Simulation summary

- gaseous Te(NH2)2, name: diamidotellurium: B2GP-PLYP-D3(BJ)//ωB97X-D3(BJ) (remark: not checked against measurements) VIE 8.27 eV, IE_ad 7.71 eV, adiabatic electron affinity 0.20 eV, vertical detachment energy of the anion 1.42 eV
- TiCl4 adsorbed on Al-terminated Al3Ti(110): detailed balance with unit sticking on rev-vdW-DF2 (remark: this method missed its lab check on binding energies) log10 k_des (s⁻¹) at 200 °C -6.9, log10 k_des (s⁻¹) at 300 °C -2.7, log10 k_des (s⁻¹) at 400 °C 0.2
- ZrCu2Cd (space group Fm-3m), r2SCAN structure: r²SCAN areal ballistic conductance for transport normal to the (001) plane 0.450 ×10¹⁵ S/m², areal ballistic conductance for transport normal to the (110) plane 0.473 ×10¹⁵ S/m², areal ballistic conductance for transport normal to the (111) plane 0.491 ×10¹⁵ S/m²
- L12 Rh3Zr, J ⟂ [001] within the (110) surface plane, single crystal, Fuchs-Sondheimer-type diffuse surfaces with p = 0: r2SCAN + a Boltzmann size-effect model (remark: not checked against measurements; its bulk resistivity comes from a calculation that missed its lab check) 295 K resistivity of a 5 nm-thick film 20.2 μΩ cm, 295 K resistivity of a 10 nm-thick film 16.1 μΩ cm, 295 K resistivity of a 20 nm-thick film 13.8 μΩ cm
- ScAl3(1 1 2) surface, L12 structure, unreconstructed, vicinal to (111), lowest-energy edge termination in PBEsol at midway chemical potentials, whose least coordinated atom is Sc with 7 neighbours, with 0.33 more Sc atoms per period than the crystal and its terraces would have: RPBE on rescaled PBEsol geometries (remark: not checked against measurements) surface energy per unit area (chemical potentials midway between the pure elements' limits) 1.24 J/m2
- reaction Ti(CH3CH(CH3)O)3(NH3)* → Ti(CH3CH(CH3)O)3(NH2)* + H* on N/Ti-terminated TiN(100): RPBE//rev-vdW-DF2 activation energy from the adsorbed reactant 0.66 eV
- clean (110) surface of RuAl, N atom (bonded to O, and to Ru of the surface) of intact adsorbed NO, surface coverage 1.00 nm⁻²: r2SCAN ΔSCF on r2SCAN+rVV10 geometries (remark: not checked against measurements; at best metastable, as a reacted form is lower) N 1s CLS relative to N coordinated to 3 H in an isolated NH3 molecule, with the pre-adsorption surface work function added -0.41 eV, N 1s BE shift due to initial-state effects, relative to N with bonds to 3 H in NH3 vapor, with the adsorbate-free surface's WF added 5.33 eV, core-hole relaxation component of the nitrogen 1s binding energy shift relative to N bonded to 3 H in an isolated NH3 molecule, vacuum-aligned by adding the work function of the adsorbate-free slab -5.74 eV
- Lu- and Nb-codoped o-HfO2 (Pca2₁), Lu at 3.12% and Nb at 3.12% of the cation sublattice, stress-free, single Hf30LuNbO64 special quasirandom structure, collective polarization reversal through the nonpolar tetragonal intermediate: r2SCAN+rVV10 average anion displacement during polarization switching, measured against the cations 0.572 Å, average effective charge carried by an anion during switching -1.95 e
- gas-phase dissociative electron attachment e⁻ + Ta(NtBu)F3 → Ta(NtBu)F2 + F⁻: ωB97M-V//ωB97X-D3(BJ) (remark: not checked against measurements) thermodynamic threshold (T = 0 K) 3.14 eV
- bare GaN(10-10), etch step *Ga + *NH2 + HF(g) → *Ga-F + NH3(g) (HF turning NH2 into NH3; once the site has reacted with 2 HF), 0.99 nm² cell: r2SCAN+rVV10 vacuum-aligned HOMO level of the starting slab -6.72 eV, E_LUMO (slab, before reaction, vs. vacuum) -4.68 eV, change in surface-normal dipole per cell at the TS vs. the pre-reaction surface (outward positive) -0.08 e Å
- alpha-quartz SiO2, C_O-C_Si pair, charge -1, spin 1/2, about C1 symmetry, nucleus: Si with 4 O at 1.65 to 1.75 Å and 1 C at 2.08 Å, 2.08 Å from the atom with the most spin: HSE (remark: this charge is never the stable one; the isotropic part lacks core polarization) A_iso(²⁹Si) 29.2 MHz, A_dip(²⁹Si) (A∥ = A_iso + 2A_dip) 0.98 MHz
- the gas-phase dissociation MoF5(NHMe) → MoF5 + NHMe: PBE0-D3(BJ)//ωB97X-D3(BJ) (remark: not checked against measurements) BDE(0 K) 2.10 eV
- rocksalt Al0.67Sc0.33N co-doped with 2.08% Mg on the cation sublattice and 2.08% O on the anion sublattice, unstressed, disorder represented by a single Al31Sc16MgN47O quasirandom cell: r2SCAN+rVV10 N effective coordination number 5.8, mean bond length around N 2.095 Å, O effective coordination number 5.0, mean bond length around O 2.098 Å
- SiMe3Cl adsorbed on bare β-Ga2O3(010), coverage 0.73 per nm², reacted: split into SiC3H9 (on O) and Cl (on Ga), 1 Si-Cl bond opened: r2SCAN+rVV10 (remark: not checked against measurements; the surface is metastable, as it has a lower form; other products may be lower) reaction energy for chemisorption from the gas, with reaction at the surface (negative = exothermic) -2.89 eV
- oxygen vacancy near the interface of (0001)-oriented Al0.25Ga0.75N with Al2O3, a-Al2O3/Al0.25Ga0.75N(0001) (Ga face) interface 1, site in the a-Al2O3 0.8 Å from the interface, 2 Al + 1 Ga neighbours: TASK (remark: one site in one model; a nearby site is lower; a lower state of another sort isn't counted; a lower structure may be missing; the same calculation in HSE06 missed its lab check) ε(+2/0) − E_VBM, Al0.25Ga0.75N 1.86 eV
- low-density a-InGaZnO4 (ρ = 5.53 g/cm³), Zn atom (bonded to 4 O; to 5 O without the defect; 2.13 Å from the defect) at an O vacancy (charge +2; the missing O was bonded to 1 In, 1 Ga and 1 Zn; nearest metals Ga at 2.0 Å, Zn at 2.1 Å, In at 2.3 Å, Ga at 2.6 Å and Ga at 3.3 Å): r²SCAN (remark: not checked against measurements; a learned potential made the glass; includes a lasting rearrangement of the glass; without the cell's charged background, about 0.2 eV higher per unit of positive charge; with the core hole its sign may differ) ΔE_B(Zn 1s, initial state) with respect to the pristine-film Zn average 0.16 eV, initial-state ΔBE(Zn 1s) vs. the same atom without the defect 0.43 eV
- CHNH2/Ni(111): r2SCAN+rVV10//rev-vdW-DF2 (remark: the same calculation in rev-vdW-DF2 missed its lab check) E_form (ref. CH4(g), NH3(g), H2(g)) 1.22 eV
- polar orthorhombic (Pca21) ZrO2 with Sr on 3.12% of the cation sites and compensating vacancies on 1.56% of the O sites, (111) film at -2% biaxial strain, one quasi-random Zr31SrO63 cell, uniform polarization reversal with oxygen crossing the cation planes, through Pbcm: GGA-PBEsol (remark: not checked against measurements) polarization reversal barrier 117.9 meV per formula unit, E_reversed − E_initial (dopants fixed in place) -1.2 meV per formula unit, c-axis spontaneous polarization, half the polarization change on switching 62.7 μC cm⁻²
- gas-phase reaction Zn(OSiMe3)2 → Zn(OSiMe3) + OSiMe3: a collision-limit estimate on ωB97M-V//PBE0-D3(BJ) (remark: not checked against measurements) log10 of the upper limit to the high-pressure-limit rate constant (s⁻¹) at 200 °C -28.0, log10 of the upper limit to the high-pressure-limit rate constant (s⁻¹) at 300 °C -19.7, log10 of the upper limit to the high-pressure-limit rate constant (s⁻¹) at 400 °C -13.9
- oxygen-deficient ferroelectric o-phase HfO2 (Pca2_1), uncompensated, O-site vacancy fraction 3.12%, film orientation: (111), biaxial strain: -2%, cell: Hf32O62: HSE06 on r2SCAN+rVV10 geometries (remark: not checked against measurements) calculated electronic band gap (counting any defect levels) 2.27 eV
- HNEtMe adsorbed on a free monolayer of MoS2, coverage 0.72 per nm², intact: r2SCAN+rVV10 (remark: not checked against measurements) adsorption energy (negative if bound) -0.40 eV
- gaseous Hf(OSi(NH2)3)(CH3)2Cp: ωB97X-D3(BJ) electric dipole moment 1.78 D
- gaseous VO(NH2), name: amidooxovanadium: binary-encounter-Bethe (BEB) theory on Hartree-Fock orbitals with an ωB97M-V threshold (remark: not checked against measurements; its ionization threshold is unsure; Hartree-Fock's electronic state may differ from DFT's) electron-impact ionisation rate coefficient for Maxwellian electrons at kT = 2 eV 2.8e-16 m³/s, electron-impact ionisation rate coefficient for Maxwellian electrons at kT = 3 eV 1.9e-15 m³/s, electron-impact ionisation rate coefficient for Maxwellian electrons at kT = 5 eV 1.1e-14 m³/s, electron-impact ionisation rate coefficient for Maxwellian electrons at kT = 10 eV 5.4e-14 m³/s
- adsorbate-free W(110) surface, ordered monolayer of the thiol C10H5F17S (R-SH → RS* + ½ H2, R = 1H,1H,2H,2H-perfluorodecyl), grafting density 2.36 molecules/nm², 1 per simulation cell: optB88-vdW on rev-vdW-DF2 geometries (remark: not checked against measurements; noisy by about 0.05 eV) Φ_bare 5.06 eV